First-principles data

r2SCAN+rVV10 predicts that grossite (CaAl4O7) (gap: HSE06, wavelength: 589, thickness: 500) has a calculated Kane energy EP of the lowest direct interband transition of 0.85 eV.
r2SCAN meta-GGA predicts that antifluorite Li2O (gap: G0W0, wavelength: 589, thickness: 500) has a calculated Kane energy EP of the lowest direct interband transition of 7.04 eV.
r2SCAN meta-GGA gives NaTeF5 (Cm) (gap: HSE06, wavelength: 589, thickness: 500) a calculated Kane energy EP of the lowest direct interband transition of 2.61 eV.
r2SCAN meta-GGA predicts that Cu5In2Al3O10 (P-1) (gap: HSE06, wavelength: 589, thickness: 500) has a calculated Kane energy EP of the lowest direct interband transition of 0.00 eV.
r2SCAN meta-GGA gives Li4Re4O7SF16 (Pm) (gap: HSE06, wavelength: 589, thickness: 500) a calculated Kane energy EP of the lowest direct interband transition of 0.00 eV.
r2SCAN meta-GGA gives K2ZnO2 (Ibam) (gap: HSE06, wavelength: 589, thickness: 500) a calculated Kane energy EP of the lowest direct interband transition of 0.97 eV.